First-principles data

[HSE] TiNb2AlC2 (P63/mmc) (remark: doubtful: it includes the strain energy of another functional's geometry): ΔEf = -0.81 eV per atom